Calculations on an O atom (bonded to 3 In; 3.12 Å from the defect) at an O vacancy holding one H (charge +1; as H on metal; the missing O was bonded to 2 In, 1 Ga and 1 Zn; nearest metals Zn at 2.1 Å, Ga at 2.2 Å, In at 2.6 Å, In at 2.7 Å and Ga at 3.3 Å) in a-InGaZnO$_{4}$ at a low density of 4.75 g/cm³ with DFT (r2SCAN) (remark: such values missed their lab check; a learned potential made the glass) yield an electric quadrupole coupling constant C_Q of the O-17 nucleus of 5.25 MHz and an electric field gradient asymmetry parameter of 0.62.